one Cl$_{2}$ molecule on freestanding N-doped porous graphene (pore of one missing six-atom ring, 6 substitutional N atoms at the rim) | RPBE-D3(0) on r2SCAN+rVV10 geometries (remark: r2SCAN+rVV10 missed its lab check on the few such cases measured) | physisorption binding energy E$_{b}$ (negative for a bound state) -0.310 eV | energy of the local minimum inside the opening referenced to the gas-phase species 0.526 eV
Ga-adatom-stabilized clean GaN(0001)-(2×2) surface, reaction GaCH3(g) → GaCH3* (adsorption of a growth species), cell cross-section 1.05 nm² parallel to the surface | rev-vdW-DF2//r2SCAN+rVV10 (remark: not checked against measurements) | E$_{ad}$ (< 0 for a bound adsorbate) -2.39 eV